Q: What does PET-OMat-S (machine-learned potential) give for Zn2AgSc (Fm-3m)?
A: The enthalpy of formation is -0.3 eV per atom.

Q: What does PET-MAD-S 1.6 (machine-learned potential) give for AgSeF5 (Cc) (remark: doubtful: it relaxed to a cell whose proportions differ from the given one's by over 8%)?
A: The enthalpy of formation is -1.6 eV per atom.

Task: estimate the SevenNet-l3i5 (machine-learned potential) result for Ta4Ru3RhGa2Al2 (Imm2).
Answer: enthalpy of formation -0.4 eV per atom

Task: estimate the HSE result for HfTe4 (P4/mcc).
Answer: enthalpy of formation -0.6 eV per atom

Q: What does N12 give for Cd5Hg3O8 (P1) (remark: doubtful: it includes the strain energy of another functional's geometry)?
A: The enthalpy of formation is -0.7 eV per atom.

Task: estimate the N12 result for chalcopyrite AlCuS2.
Answer: enthalpy of formation -0.7 eV per atom

Q: What does r²SCAN give for ordered Cs0.2Rb0.8F (C2/m)?
A: The enthalpy of formation is -2.9 eV per atom.

Task: estimate the r²SCAN result for CoRuMnSi (F-43m) (remark: doubtful: it includes the strain energy of another functional's geometry).
Answer: enthalpy of formation -0.5 eV per atom

Q: What does MACE-MPA-0+D3(BJ) (machine-learned potential) give for Ga2CdGeO6 (C2/c)?
A: The enthalpy of formation is -1.8 eV per atom.

Task: estimate the HSE06+D3(BJ) result for a nanosheet of ScIBr (P21/m) (1-layer-thick film) (remark: doubtful: it includes the strain energy of another functional's geometry).
Answer: enthalpy of formation -1.6 eV per atom

Task: estimate the MACE-MPA-0+D3(BJ) (machine-learned potential) result for Ga2PbBr6 (R3).
Answer: enthalpy of formation -1.1 eV per atom

Q: What does SCAN give for InHg2AgS4 (I-42m) (remark: doubtful: it includes the strain energy of another functional's geometry)?
A: The enthalpy of formation is -0.4 eV per atom.

Q: What does GGA-PBEsol give for Zr4HfWPd2Si8 (Cm)?
A: The enthalpy of formation is -0.6 eV per atom.

Q: What does PET-OMAD-S+D3(BJ) (machine-learned potential) give for AlInS2Se (Cmc21)?
A: The enthalpy of formation is -0.8 eV per atom.

Task: estimate the GGA-PBEsol result for In6PAs5 (Cm).
Answer: enthalpy of formation -0.2 eV per atom

Q: What does GGA-PBEsol give for Sn2Ag8Mg (C2/m)?
A: The enthalpy of formation is -0.1 eV per atom.

Q: What does OFR2 give for Ba4Cu4P2SbAs (Imm2) (remark: doubtful: it includes the strain energy of another functional's geometry)?
A: The enthalpy of formation is -0.8 eV per atom.

Q: What does r2SCAN+D4 give for SbS2 (C2/m) (remark: doubtful: it includes the strain energy of another functional's geometry)?
A: The enthalpy of formation is -0.3 eV per atom.

Task: estimate the OFR2 result for SnGa2Cr12 (I4/m) (remark: doubtful: it includes the strain energy of another functional's geometry).
Answer: enthalpy of formation 0.1 eV per atom

Q: What does GGA-PBEsol give for ordered Ba0.5Sr0.5F (R-3m)?
A: The enthalpy of formation is -2.9 eV per atom.

Task: estimate the MACE-MPA-0 (machine-learned potential) result for ordered Zn0.75Hg0.25Se0.5Te0.5 (Amm2).
Answer: enthalpy of formation -0.5 eV per atom

Task: estimate the SG4 result for AlIrRuZr (F-43m).
Answer: enthalpy of formation -0.9 eV per atom

Task: estimate the LDA result for Al3Ga3ScN7 (Cm) (remark: doubtful: it includes the strain energy of another functional's geometry).
Answer: enthalpy of formation -1.5 eV per atom

Task: estimate the GGA-PBEsol result for Rh6NiPt (Cmmm) (remark: doubtful: it relaxed to a cell whose proportions differ from the given one's by over 8%).
Answer: enthalpy of formation 0.0 eV per atom